Calculations on C on an interfacial Si site (coincidence interface, Si-terminated CoSi<sub>2</sub>(111) / β-Si<sub>3</sub>N<sub>4</sub>(0001)) (ground-state solute site, one solute per 0.49 nm² of interface, lattice-matched at 4:1 surface cells with a 0° twist, Si<sub>3</sub>N<sub>4</sub> strained by -1.2% and -1.2%) with DFT-r2SCAN (remark: an idealized interface, with no sites tried inside the Si3N4) yield a shortest C-Co distance from the solute of 1.93 Å, a shortest C-Si distance from the solute of 2.11 Å, a Bader charge on the C solute atom of -1.41 e and a Voronoi atomic volume of segregated C of 9.4 Å^3.
With DFT-r2SCAN, we obtain for C substituting for Si at the Σ9 (221)[1-10] symmetric tilt grain boundary in fluorite CoSi2 (site of lowest segregation energy, one solute atom per 1.27 nm²) a shortest C-Co distance from the solute of 1.85 Å, a shortest C-Si distance from the solute of 2.05 Å, a Bader charge on the C solute atom of -1.33 e and a Voronoi atomic volume of segregated C of 10.2 Å^3.
With DFT-r2SCAN, we obtain for interstitial C at the coincidence interface of CoAl(110) with Si-terminated 3C-SiC(111) (most stable site, one solute atom per 0.90 nm², matched at 8:11 surface cells, rotated by 12.4°, SiC strained by 3.1% and -3.3%) (remark: an idealized interface, with no sites tried inside the SiC; the host has moments that may be an artifact; may not be fully relaxed; the interface was relaxed in a higher electronic state) a shortest C-Co distance from the solute of 1.80 Å, a shortest C-Si distance from the solute of 1.87 Å, a shortest C-Al distance from the solute of 2.06 Å, a Bader charge on the C solute atom of -2.26 e, a Hirshfeld magnetic moment of the C solute of 0.04 μB and a Voronoi atomic volume of segregated C of 8.6 Å^3.